Calculated properties

At the transition-state theory on HSE06-D3(BJ)//r2SCAN+rVV10 level, the reaction SiCl3* → SiCl2* + Cl* (further dissociation; following Si2Cl6 → SiCl3* + SiCl3*; the grafted Si is bonded to one N of the surface; SiCl3 = trichlorosilyl) on bare β-Si3N4(0001) (1.50 nm² cell) (remark: not checked against measurements; the starting surface has a lower form) shows a lg(k/s⁻¹) at 100 °C of 4.5, a lg(k/s⁻¹) at 200 °C of 6.2, a lg(k/s⁻¹) at 300 °C of 7.3 and a lg(k/s⁻¹) at 400 °C of 8.1. According to transition-state theory on HSE06-D3(BJ)//r2SCAN+rVV10, the etch step (*O)3SiCl + HCl(g) + H2O(g) → (*O)2SiCl2 + *OH + H2O(g) (HCl breaking the Si-O back bond, with H2O as the proton's relay) on (101) face of low cristobalite (SiO2) bearing 4.9 Cl atoms per nm² (cell area 1.63 nm²) (remark: r2SCAN+rVV10 missed its lab check on barriers; the products lie above the transition state) has a base-10 logarithm of the first-order rate constant in s⁻¹ for reaction of the adsorbed reactant at 25 °C of -16.8, a base-10 logarithm of the first-order rate constant in s⁻¹ for reaction of the adsorbed reactant at 250 °C of -5.0 and a base-10 logarithm of the first-order rate constant in s⁻¹ for reaction of the adsorbed reactant at 600 °C of 1.2. At the transition-state theory on r2SCAN+rVV10 level, the reaction PHC(CH3)3* → PH2* + CH2C(CH3)2(g) (β-hydride elimination; the group's β H atom goes to the P atom that bore the alkyl) at the two atoms of one dimer (Ge-PHC(CH3)3 and Ge-H) on otherwise H-terminated Ge(001)-(2×1) (2.56 nm² supercell) (remark: not checked against measurements; a lower path may exist; its electronic state is in doubt) shows a lg(k/s⁻¹) at 300 °C of -6.7, a lg(k/s⁻¹) at 400 °C of -3.5 and a lg(k/s⁻¹) at 500 °C of -1.1.